First-principles data

Crystal & Functional & Remark & Diffusion barrier of the Ag_RuV_Ru pair along [1-210] [eV] & Diffusion barrier of the Ag_RuV_Ru pair along [10-1-2] [eV] \\
\hline
Ag diffusion along the symmetric tilt grain boundary of hcp Ru with boundary plane (10-11) and tilt axis [1-210] & r²SCAN & this method missed its lab check & 2.17 & 2.79 \\